Calculated properties

| compound | system | functional | remark | thermochemical reaction threshold ΔE(0 K) [eV] |
|---|---|---|---|---|
| gas-phase ion-pair formation e⁻ + YCl2(OtBu) → YCl2⁻ + OtBu⁺ (rearranged) + e⁻ | - | PBE0-D3(BJ)//ωB97X-D3(BJ) | not checked against measurements | 9.53 |
| gas-phase dissociative electron attachment e⁻ + Mg(NEtMe)2 → Mg(NEtMe) + NEtMe⁻ | - | r²SCAN-D4//ωB97X-D3(BJ) | not checked against measurements | 2.21 |
| the gas-phase dissociative electron attachment e⁻ + TeMe(NiPr2) → Te(NiPr2)⁻ + CH3 | - | ωB97M-V//ωB97X-D3(BJ) | not checked against measurements | 0.54 |
| dissociative electron attachment to gas-phase AlBr3(py) yielding Br⁻ and AlBr2(py) | py: pyridine | CCSD(T)//ωB97X-D3(BJ) | not checked against measurements | 1.31 |
| e⁻ + Mn(OH)(Me-amd) → Me-amd⁻ + Mn(OH) DEA reaction of the free molecule | Me-amd: N,N'-dimethylacetamidinato | PBE0-D3(BJ)//ωB97X-D3(BJ) | not checked against measurements | 2.13 |
| gas-phase dissociative ionization e⁻ + VH(OEt)3 → VH(OEt)2 + OEt⁺ (rearranged) + 2 e⁻ | - | ωB97M-V//ωB97X-D3(BJ) | not checked against measurements | 9.47 |
| gas-phase dissociative ionization e⁻ + Zr(SiH3)(NMe2)3 → Zr(NMe2)3 + SiH3⁺ + 2 e⁻ | - | ωB97M-V//ωB97X-D3(BJ) | not checked against measurements | 10.90 |
| gas-phase ion-pair formation e⁻ + AsMe2(tBu) → AsMe2⁻ + tBu⁺ + e⁻ | - | PBE0-D3(BJ)//ωB97X-D3(BJ) | not checked against measurements | 8.47 |